Simulation summary

At the DD-r2SCAN level, Zn on the Al site next to Zr on the Al site in α-Al2O3 in #167 (in its lowest form at each charge) (remark: not checked against measurements) shows a relaxation volume (charge state -1, electron reservoir at the VBM) of 17.9 Å³ and an Ω_rel for q = -1 with EF at the conduction-band minimum of 9.8 Å³. According to hybrid DFT (HSE06), interstitial Pd in anatase TiO2 in #141 (in the lowest form on its migration path) (remark: not checked against measurements) has a relaxation volume (charge state +2, electron reservoir at the VBM) of 9.6 Å³ and an Ω_rel for q = +2 with EF at the conduction-band minimum of 9.2 Å³. At the hybrid DFT (HSE06) level, Ca on Hf's site next to N on O's site in monoclinic HfO2 in P21/c (in its lowest form at each charge) (remark: not checked against measurements) shows a relaxation volume (charge state +2, electron reservoir at the VBM) of 10.0 Å³ and an Ω_rel for q = +2 with EF at the conduction-band minimum of 10.1 Å³. According to DD-r2SCAN, Al on the Si site next to B on the Si site in Si2N2O in #36 (in its lowest form at each charge) (remark: not checked against measurements) has a V_rel (q = 0) of -1.7 Å³.